| crystal | symmetry | system | method | volume per atom [Å³/atom] |
|---|---|---|---|---|
| tI16-B₂CO | - | pressure: 10 GPa | vdW-DF2 | 6 |
| IrPtW₂ | Pmmm, #47 | - | DFT (PBEsol) | 15 |
| Al₃CuRu₂ | P2/m, #10 | - | DFT (PBEsol) | 13 |
| Se₃W | Pm3̄m, #221 | biaxially strained by +1.6% in the (001) plane | vdW-DF-cx | 30 |